Simulation summary

amorphous Fe62B33W5 alloy was studied in DFT (r2SCAN) (remark: a learned potential made the glass), where its harmonic heat capacity (100 K) equals 0.197 J/(g K), its harmonic heat capacity (150 K) equals 0.293 J/(g K), its harmonic heat capacity (200 K) equals 0.357 J/(g K), its harmonic heat capacity (250 K) equals 0.400 J/(g K), its harmonic heat capacity (300 K) equals 0.430 J/(g K) and its harmonic heat capacity (400 K) equals 0.465 J/(g K). amorphous 25Al2O3-50SiO2-25CaO (mol%) was studied in r²SCAN+rVV10 (remark: a learned potential made the glass), where its harmonic heat capacity (100 K) equals 0.269 J/(g K), its harmonic heat capacity (150 K) equals 0.427 J/(g K), its harmonic heat capacity (200 K) equals 0.557 J/(g K), its harmonic heat capacity (250 K) equals 0.663 J/(g K), its harmonic heat capacity (300 K) equals 0.750 J/(g K) and its harmonic heat capacity (400 K) equals 0.875 J/(g K). Within DFT (r2SCAN), amorphous Co80B13Hf7 alloy (remark: a learned potential made the glass) is found to have a harmonic heat capacity (500 K) of 0.389 J/(g K) and a harmonic heat capacity (600 K) of 0.395 J/(g K). Within r²SCAN+rVV10, amorphous 74.3HfO2-14.3Ta2O5-11.4ZrO2 (mol%) (remark: a learned potential made the glass) is found to have a harmonic heat capacity (100 K) of 0.120 J/(g K), a harmonic heat capacity (150 K) of 0.179 J/(g K), a harmonic heat capacity (200 K) of 0.225 J/(g K), a harmonic heat capacity (250 K) of 0.260 J/(g K), a harmonic heat capacity (300 K) of 0.286 J/(g K) and a harmonic heat capacity (400 K) of 0.319 J/(g K). amorphous Co60Al19B14Si7 was studied in DFT (r2SCAN) (remark: a learned potential made the glass), where its harmonic heat capacity (100 K) equals 0.237 J/(g K), its harmonic heat capacity (150 K) equals 0.347 J/(g K), its harmonic heat capacity (200 K) equals 0.415 J/(g K), its harmonic heat capacity (250 K) equals 0.458 J/(g K), its harmonic heat capacity (300 K) equals 0.486 J/(g K) and its harmonic heat capacity (400 K) equals 0.518 J/(g K). Within r²SCAN+rVV10, a-As29Ge28Te23Se20 (remark: a learned potential made the glass) is found to have a harmonic heat capacity (500 K) of 0.281 J/(g K) and a harmonic heat capacity (600 K) of 0.283 J/(g K). a-As50Ge20Se30 was studied in r²SCAN+rVV10 (remark: a learned potential made the glass), where its harmonic heat capacity (500 K) equals 0.323 J/(g K) and its harmonic heat capacity (600 K) equals 0.325 J/(g K). Within r²SCAN+rVV10, a-Ge33As17Te50 (remark: a learned potential made the glass) is found to have a harmonic heat capacity (500 K) of 0.245 J/(g K) and a harmonic heat capacity (600 K) of 0.246 J/(g K). Within r²SCAN+rVV10, amorphous 42.9In2O3-57.1ZnO (mol%) (remark: a learned potential made the glass) is found to have a harmonic heat capacity (500 K) of 0.454 J/(g K) and a harmonic heat capacity (600 K) of 0.466 J/(g K). Within DFT (r2SCAN), amorphous Fe60Co28B6Zr6 (remark: a learned potential made the glass) is found to have a harmonic heat capacity (100 K) of 0.234 J/(g K), a harmonic heat capacity (150 K) of 0.318 J/(g K), a harmonic heat capacity (200 K) of 0.362 J/(g K), a harmonic heat capacity (250 K) of 0.387 J/(g K), a harmonic heat capacity (300 K) of 0.402 J/(g K) and a harmonic heat capacity (400 K) of 0.419 J/(g K). a-Ge17Te83 was studied in r²SCAN+rVV10 (remark: a learned potential made the glass), where its harmonic heat capacity (100 K) equals 0.174 J/(g K), its harmonic heat capacity (150 K) equals 0.192 J/(g K), its harmonic heat capacity (200 K) equals 0.200 J/(g K), its harmonic heat capacity (250 K) equals 0.204 J/(g K), its harmonic heat capacity (300 K) equals 0.206 J/(g K) and its harmonic heat capacity (400 K) equals 0.208 J/(g K). a-C35B30N24Si11 (ρ = 2.765 g/cm³) was studied in r²SCAN+rVV10 (remark: a learned potential made the glass), where its harmonic heat capacity (500 K) equals 1.23 J/(g K) and its harmonic heat capacity (600 K) equals 1.36 J/(g K). amorphous 76.5SnO2-23.5In2O3 (mol%) was studied in r²SCAN+rVV10 (remark: a learned potential made the glass), where its harmonic heat capacity (500 K) equals 0.430 J/(g K) and its harmonic heat capacity (600 K) equals 0.444 J/(g K). amorphous Hf60W40 oxide was studied in r²SCAN+rVV10 (remark: a learned potential made the glass; the cells have voids), where its harmonic heat capacity (100 K) equals 0.129 J/(g K), its harmonic heat capacity (150 K) equals 0.185 J/(g K), its harmonic heat capacity (200 K) equals 0.228 J/(g K), its harmonic heat capacity (250 K) equals 0.261 J/(g K), its harmonic heat capacity (300 K) equals 0.286 J/(g K) and its harmonic heat capacity (400 K) equals 0.320 J/(g K). Within r²SCAN+rVV10, a-As22Se78 (remark: a learned potential made the glass) is found to have a harmonic heat capacity (100 K) of 0.228 J/(g K), a harmonic heat capacity (150 K) of 0.268 J/(g K), a harmonic heat capacity (200 K) of 0.288 J/(g K), a harmonic heat capacity (250 K) of 0.298 J/(g K), a harmonic heat capacity (300 K) of 0.304 J/(g K) and a harmonic heat capacity (400 K) of 0.311 J/(g K). Within r²SCAN+rVV10, amorphous C69N13Si11O7 at 3.003 g/cm³ (remark: a learned potential made the glass; the glass is under strong stress; the alloy has partly unmixed) is found to have a harmonic heat capacity (500 K) of 1.12 J/(g K) and a harmonic heat capacity (600 K) of 1.26 J/(g K).